Simulation summary

Crystal; Space group; System; Functional; Remark; Result
ordered Zr0.25Hf0.5Ti0.25O2; C222, no. 21; -; DFT (PBE); doubtful; m_h* (harmonic average over directions) 2.621 m₀
Cu2WS2Se2; Cmm2; -; optB88-vdW; -; m_h* (harmonic average over directions) 0.750 m₀
ordered Mg0.2Cd0.4Zn0.4Te; R3m, no. 160; -; r2SCAN+D3(BJ); -; m_h* (harmonic average over directions) 0.306 m₀
MgGeTi2O6; R3, no. 146; -; DFT-LDA; -; "m_h* (harmonic average over directions) 5.541 m₀; Voigt–Reuss–Hill shear modulus 53.05 GPa; Young's modulus (Voigt–Reuss–Hill average) 143.8 GPa; maximum zone-centre vibrational frequency of the computational cell 704.3 cm-1"
Ca4As2Se; P-6m2; -; PW91; doubtful; m_h* (harmonic average over directions) 0.444 m₀
ordered Sb2Se1.5Te1.5; C2/m, no. 12; 2D form, 2L; PBE+D3(BJ); -; m_h* (harmonic average over directions) 0.245 m₀
ordered AlSe0.5S0.5; P63mc, no. 186; 2D form, 1L; DFT-LDA; -; m_h* (harmonic average over directions) 2.451 m₀
ordered Cs0.5Rb0.5NaBeF4; P3, no. 143; -; DFT (PBEsol); doubtful; m_h* (harmonic average over directions) 7.753 m₀
zirconium molybdate; P-3m1, no. 164; 2D form, 2L; PBE+D3(BJ); -; m_h* (harmonic average over directions) 5.287 m₀
ordered WSe1.5Te0.5; Pmn21, no. 31; -; rev-vdW-DF2; -; m_h* (harmonic average over directions) 1.023 m₀
LaScBiAlO6; R3; -; revPBE; doubtful; m_h* (harmonic average over directions) 2.760 m₀
gamma-indium monoselenide; -; 2D form, 3L; r2SCAN+D3(BJ); -; m_h* (harmonic average over directions) 3.238 m₀
ZrHf2S6; C2/m, no. 12; -; DFT (PBEsol); -; m_h* (harmonic average over directions) 0.618 m₀
HfPtSSe3; Cm; sheet, 4 layers; PBE+D3(BJ); -; m_h* (harmonic average over directions) 0.446 m₀
AlAgSeTe; Cc, no. 9; -; DFT (PBE); -; m_h* (harmonic average over directions) 0.269 m₀
ordered MgAl0.5In0.5PO5; P21, no. 4; -; DFT (PBEsol); doubtful; m_h* (harmonic average over directions) 4.956 m₀